Within r²SCAN+rVV10, hexafluoroacetylacetone (enol) adsorbed on bare W(110) (0.88 intact molecules per nm²) is found to have an E_def(surface) of 0.37 eV, a deformation energy of the adsorbate of 3.45 eV, an adsorbate-surface interaction energy relative to the deformed fragments of -7.57 eV and a nonlocal dispersion component of E_ads of -0.87 eV.
NH(CH3)2 adsorbed on clean Ir(111) (0.98 intact molecules per nm²) was studied in r²SCAN+rVV10, where its E_def(surface) equals 0.10 eV, its deformation energy of the adsorbate equals 0.05 eV, its adsorbate-surface interaction energy relative to the deformed fragments equals -1.88 eV and its nonlocal dispersion component of E_ads equals -0.43 eV.
Within r²SCAN+rVV10, CO2 adsorbed on Si(111)-(1×1)-H with monolayer H termination of the top Si atoms (0.87 intact molecules per nm²) is found to have an E_def(surface) of 0.00 eV, a deformation energy of the adsorbate of 0.00 eV, an adsorbate-surface interaction energy relative to the deformed fragments of -0.14 eV, a nonlocal dispersion component of E_ads of -0.10 eV, an adsorption-induced change in zero-point energy of 0.01 eV and a highest-frequency harmonic mode of the adsorbate of 2406 cm^-1.
Al(NMe2)3 adsorbed on bare anatase TiO2(101) (0.86 intact molecules per nm²) was studied in r²SCAN+rVV10 (remark: the gap nearly closes, so it's sensitive to the cell and method; at best metastable, as a reacted form is lower in r2SCAN+rVV10), where its E_def(surface) equals 2.01 eV, its deformation energy of the adsorbate equals 3.11 eV, its adsorbate-surface interaction energy relative to the deformed fragments equals -8.27 eV and its nonlocal dispersion component of E_ads equals -0.87 eV.
Within r²SCAN+rVV10, AlCl3 adsorbed on TiN(111) with O occupying all sites of the next N layer (1.08 intact molecules per nm²) (remark: an idealized termination; a bond of the surface opens) is found to have an E_def(surface) of 2.07 eV, a deformation energy of the adsorbate of 1.52 eV, an adsorbate-surface interaction energy relative to the deformed fragments of -5.14 eV, a nonlocal dispersion component of E_ads of -0.32 eV, an adsorption-induced change in zero-point energy of 0.03 eV and a highest-frequency harmonic mode of the adsorbate of 680 cm^-1.
SnEt4 adsorbed on α-cristobalite SiO2(101) with 4.9 single silanols per nm² (0.61 intact molecules per nm²) was studied in r²SCAN+rVV10, where its E_def(surface) equals 0.07 eV, its deformation energy of the adsorbate equals 0.05 eV, its adsorbate-surface interaction energy relative to the deformed fragments equals -0.82 eV and its nonlocal dispersion component of E_ads equals -0.46 eV.
Within r²SCAN+rVV10, SF6 adsorbed on Si0.5Ge0.5(100)-(2×1), with one H on each dimer atom (coverage 0.82 per nm², intact) (remark: one random arrangement of the alloy; at best metastable, as a reacted form is lower in r2SCAN+rVV10) is found to have an E_def(surface) of 0.00 eV, a deformation energy of the adsorbate of 0.00 eV, an adsorbate-surface interaction energy relative to the deformed fragments of -0.25 eV and a nonlocal dispersion component of E_ads of -0.20 eV.
Within r²SCAN+rVV10, NH2 adsorbed on β-Si3N4(0001) with 6.0 NH2 and 6.0 NH per nm² (0.67 intact molecules per nm²) is found to have an E_def(surface) of 0.15 eV, a deformation energy of the adsorbate of 0.00 eV, an adsorbate-surface interaction energy relative to the deformed fragments of -0.47 eV, a nonlocal dispersion component of E_ads of -0.11 eV, an adsorption-induced change in zero-point energy of 0.09 eV and a highest-frequency harmonic mode of the adsorbate of 3447 cm^-1.
Within r²SCAN+rVV10, the AlCl3 adsorbate on an a-Si2N2O slab (areal densities in nm⁻²: NH2 = 1.7, OH = 3.4, NH = 3.4) (0.85 intact molecules per nm²) (remark: one small patch, and a learned potential made the glass; the surface is metastable, as it has a lower form; a bond of the surface opens) is found to have an E_def(surface) of 1.30 eV, a deformation energy of the adsorbate of 0.71 eV, an adsorbate-surface interaction energy relative to the deformed fragments of -4.36 eV, a nonlocal dispersion component of E_ads of -0.30 eV, an adsorption-induced change in zero-point energy of 0.03 eV and a highest-frequency harmonic mode of the adsorbate of 562 cm^-1.
trisilylamine adsorbed on amorphous HfO2 with 6.7 OH per nm² (0.84 intact molecules per nm²) was studied in r²SCAN+rVV10 (remark: one small patch, and a learned potential made the glass), where its E_def(surface) equals 0.03 eV, its deformation energy of the adsorbate equals 0.05 eV, its adsorbate-surface interaction energy relative to the deformed fragments equals -0.91 eV and its nonlocal dispersion component of E_ads equals -0.50 eV.
Within r²SCAN+rVV10, Ge(100)-(2×1) with one Cl on each dimer atom, with adsorbed AlMe3 (0.78 intact molecules per nm²) (remark: at best metastable, as a reacted form is lower in r2SCAN+rVV10) is found to have an E_def(surface) of 0.02 eV, a deformation energy of the adsorbate of 0.03 eV, an adsorbate-surface interaction energy relative to the deformed fragments of -0.45 eV and a nonlocal dispersion component of E_ads of -0.25 eV.
Within r²SCAN+rVV10, atomic Cl adsorbed on hydroxylated tetragonal SrTiO3(001), SrO-ended, with 3.3 OH that bridge two Sr and 3.3 lattice OH per nm² (θ = 0.83 nm⁻²) (remark: the real surface's reconstruction is left out; the surface is metastable, as it has a lower form; a bond of the surface opens) is found to have an E_def(surface) of 0.84 eV, an adsorbate-surface interaction energy relative to the deformed fragments of -2.70 eV, a nonlocal dispersion component of E_ads of -0.13 eV, an adsorption-induced change in zero-point energy of 0.02 eV and a highest-frequency harmonic mode of the adsorbate of 204 cm^-1.
NMe3 adsorbed on hydroxylated monoclinic ZrO2(-111), with 4.5 bridging OH per nm² (0.75 intact molecules per nm²) was studied in r²SCAN+rVV10, where its E_def(surface) equals 0.27 eV, its deformation energy of the adsorbate equals 0.05 eV, its adsorbate-surface interaction energy relative to the deformed fragments equals -1.47 eV and its nonlocal dispersion component of E_ads equals -0.41 eV.
adsorbed AlCl3 on clean IrO2(110) (0.83 intact molecules per nm²) was studied in r²SCAN+rVV10 (remark: partly dissociated, with a bond stretched by over 18%; the thin slab distorts), where its E_def(surface) equals 0.85 eV, its deformation energy of the adsorbate equals 3.09 eV, its adsorbate-surface interaction energy relative to the deformed fragments equals -8.21 eV, its nonlocal dispersion component of E_ads equals -0.54 eV, its adsorption-induced change in zero-point energy equals 0.04 eV and its highest-frequency harmonic mode of the adsorbate equals 613 cm^-1.
Within r²SCAN+rVV10, SiH2I2 adsorbed on bare Cu(111) (coverage 1.14 per nm², intact) (remark: partly dissociated, with a bond stretched by over 18%; at best metastable, as a reacted form is lower in r2SCAN+rVV10) is found to have an E_def(surface) of 0.08 eV, a deformation energy of the adsorbate of 3.39 eV, an adsorbate-surface interaction energy relative to the deformed fragments of -5.99 eV, a nonlocal dispersion component of E_ads of -0.67 eV, an adsorption-induced change in zero-point energy of -0.03 eV and a highest-frequency harmonic mode of the adsorbate of 2189 cm^-1.
HfI4 adsorbed on bare α-Al2O3(0001) (coverage 0.73 per nm², intact) was studied in r²SCAN+rVV10 (remark: at best metastable, as a reacted form is lower in r2SCAN+rVV10), where its E_def(surface) equals 3.15 eV, its deformation energy of the adsorbate equals 4.29 eV, its adsorbate-surface interaction energy relative to the deformed fragments equals -11.48 eV, its nonlocal dispersion component of E_ads equals -0.84 eV, its adsorption-induced change in zero-point energy equals 0.03 eV and its highest-frequency harmonic mode of the adsorbate equals 145 cm^-1.
Within r²SCAN+rVV10, adsorbed SO2 on clean NiAl(110) (1.08 intact molecules per nm²) is found to have an E_def(surface) of 0.45 eV, a deformation energy of the adsorbate of 1.74 eV, an adsorbate-surface interaction energy relative to the deformed fragments of -4.64 eV, a nonlocal dispersion component of E_ads of -0.28 eV, an adsorption-induced change in zero-point energy of 0.03 eV and a highest-frequency harmonic mode of the adsorbate of 823 cm^-1.
AlMe3 adsorbed on bare Pt(111) (coverage 0.94 per nm², intact) was studied in r²SCAN+rVV10 (remark: at best metastable, as a reacted form is lower in r2SCAN+rVV10), where its E_def(surface) equals 0.07 eV, its deformation energy of the adsorbate equals 1.76 eV, its adsorbate-surface interaction energy relative to the deformed fragments equals -2.52 eV and its nonlocal dispersion component of E_ads equals -0.43 eV.
Within r²SCAN+rVV10, adsorbed SiH2Cl2 on clean In0.5Ga0.5As(110) (0.69 intact molecules per nm²) (remark: the alloy is an ordered stand-in; at best metastable, as a reacted form is lower in r2SCAN+rVV10) is found to have an E_def(surface) of 0.02 eV, a deformation energy of the adsorbate of 0.02 eV, an adsorbate-surface interaction energy relative to the deformed fragments of -0.61 eV, a nonlocal dispersion component of E_ads of -0.27 eV, an adsorption-induced change in zero-point energy of 0.01 eV and a highest-frequency harmonic mode of the adsorbate of 2304 cm^-1.
Within r²SCAN+rVV10, pyridine(ads) on the bare (0001) facet of Ti (0.84 intact molecules per nm²) (remark: the slab's magnetism is unchecked; the slab's magnetism is probably much exaggerated) is found to have an E_def(surface) of 0.54 eV, a deformation energy of the adsorbate of 7.94 eV, an adsorbate-surface interaction energy relative to the deformed fragments of -13.69 eV and a nonlocal dispersion component of E_ads of -0.60 eV.
NF3 on O-precovered Mo(110) (half monolayer, threefold hollows, 2×1 periodicity) (0.89 intact molecules per nm²) was studied in r²SCAN+rVV10 (remark: at best metastable, as a reacted form is lower in r2SCAN+rVV10), where its E_def(surface) equals 0.02 eV, its deformation energy of the adsorbate equals 0.01 eV, its adsorbate-surface interaction energy relative to the deformed fragments equals -0.35 eV, its nonlocal dispersion component of E_ads equals -0.23 eV, its adsorption-induced change in zero-point energy equals 0.02 eV and its highest-frequency harmonic mode of the adsorbate equals 1022 cm^-1.
SiMe3(OEt) adsorbed on Ru(0001), with a full layer of H in fcc hollows (0.99 intact molecules per nm²) was studied in r²SCAN+rVV10, where its E_def(surface) equals 0.00 eV, its deformation energy of the adsorbate equals 0.02 eV, its adsorbate-surface interaction energy relative to the deformed fragments equals -0.61 eV and its nonlocal dispersion component of E_ads equals -0.49 eV.
Si(nPr)Cl3 adsorbed on 4H-SiC(0001), with one OH on each top Si atom (1.02 intact molecules per nm²) was studied in r²SCAN+rVV10 (remark: an idealized termination), where its E_def(surface) equals 0.01 eV, its deformation energy of the adsorbate equals 0.02 eV, its adsorbate-surface interaction energy relative to the deformed fragments equals -0.56 eV and its nonlocal dispersion component of E_ads equals -0.41 eV.
Within r²SCAN+rVV10, adsorbed SiCl2 on an unsupported MoS2 monolayer (0.72 intact molecules per nm²) is found to have an E_def(surface) of 0.01 eV, a deformation energy of the adsorbate of 0.01 eV, an adsorbate-surface interaction energy relative to the deformed fragments of -0.53 eV, a nonlocal dispersion component of E_ads of -0.28 eV, an adsorption-induced change in zero-point energy of 0.02 eV and a highest-frequency harmonic mode of the adsorbate of 471 cm^-1.
Within r²SCAN+rVV10, InCl3 adsorbed on bare wurtzite ZnO(10-10) (coverage 0.75 per nm², intact) is found to have an E_def(surface) of 1.47 eV, a deformation energy of the adsorbate of 1.18 eV, an adsorbate-surface interaction energy relative to the deformed fragments of -6.27 eV, a nonlocal dispersion component of E_ads of -0.51 eV, an adsorption-induced change in zero-point energy of 0.04 eV and a highest-frequency harmonic mode of the adsorbate of 302 cm^-1.
Within r²SCAN+rVV10, atomic O adsorbed on hydroxylated bixbyite Y2O3(111), with 3.1 bridging OH per nm² (θ = 0.52 nm⁻²) (remark: a bond of the surface opens) is found to have an E_def(surface) of 1.75 eV, an adsorbate-surface interaction energy relative to the deformed fragments of -4.77 eV, a nonlocal dispersion component of E_ads of -0.10 eV, an adsorption-induced change in zero-point energy of 0.08 eV and a highest-frequency harmonic mode of the adsorbate of 862 cm^-1.
Within r²SCAN+rVV10, ruthenocene (RuCp2) on the adsorbate-free Co(0001) surface (1.19 intact molecules per nm²) (remark: at best metastable, as a reacted form is lower in r2SCAN+rVV10) is found to have an E_def(surface) of 0.02 eV, a deformation energy of the adsorbate of 0.01 eV, an adsorbate-surface interaction energy relative to the deformed fragments of -0.87 eV and a nonlocal dispersion component of E_ads of -0.59 eV.
SO2 adsorbed on bare C54-TiSi2(001) (coverage 0.64 per nm², intact) was studied in r²SCAN+rVV10 (remark: the thin slab distorts; the surface is metastable, as it has a lower form; at best metastable, as a reacted form is lower in r2SCAN+rVV10), where its E_def(surface) equals 0.21 eV, its deformation energy of the adsorbate equals 1.40 eV, its adsorbate-surface interaction energy relative to the deformed fragments equals -5.06 eV, its nonlocal dispersion component of E_ads equals -0.27 eV, its adsorption-induced change in zero-point energy equals 0.03 eV and its highest-frequency harmonic mode of the adsorbate equals 882 cm^-1.
SiH3(NEt2) adsorbed on bare CoSi2(111), ending in a Si-Co-Si trilayer (0.91 intact molecules per nm²) was studied in r²SCAN+rVV10 (remark: at best metastable, as a reacted form is lower in r2SCAN+rVV10), where its E_def(surface) equals 0.10 eV, its deformation energy of the adsorbate equals 0.46 eV, its adsorbate-surface interaction energy relative to the deformed fragments equals -1.64 eV and its nonlocal dispersion component of E_ads equals -0.56 eV.